Compound; System; Functional; Remark; Result
[Ti(C2H5O7P2)(OH)(H2O)3]⁻(aq); "octahedral, doublet, ligand bound by 2 phosphoryl O, protonated at alcohol O and phosphoryl O; ligand, in any protonation state: 1-hydroxyethane-1,1-diphosphonate"; ωB97M-V/SMD//B3LYP-D4 with 12 explicit outer waters; -; net IAO charge on the outer-sphere waters -0.28 e
In-Ga-O in the amorphous phase (In:Ga at. ratio 2:1); O atom (bonded to 3 In and 1 Ga at 1.91 to 2.43 Å), quenched, defect-free, sample ID 8; DFT-r2SCAN; "such values missed their lab check; a learned potential made the glass"; "nuclear quadrupole coupling constant C_Q of ¹⁷O 3.95 MHz; quadrupole asymmetry parameter η 0.56"
the reaction Ru(chd)(CO)3* → Ru(CO)3* + chd* on Ru(10-15) precovered with 5.9 NH per nm²; 1.69 nm² cell, chd: 1,3-cyclohexadiene; harmonic transition-state theory on RPBE//rev-vdW-DF2; "the layer rearranges into a higher form than its reference, and a lower one may exist; the search may have missed a lower arrangement of the layer; DFT didn't follow the whole path; may be too fast, as any rise to the separated fragments isn't counted"; log10 of the reactive sticking probability at 300 °C, assuming no blocking by the layer -20.6
a shorted capacitor of wurtzite Al0.67Sc0.33N (0001) between Pt(111) electrodes; 8 cation planes thick, ordered alloy with zigzag chains of the rarer cation, fcc Pt strained to fit the film, single domain, with 1/3 O added for each outermost cation at its top interface, polarized toward the top interface; PBEsol with a finer k-mesh on r2SCAN+rVV10 geometries; "not checked against measurements; an interface reacted; includes any change in the interface's reconstruction"; uncorrected ΔE_ox (stoichiometric → oxidised interface, vs. O2 at 0 K) -2.93 eV per O added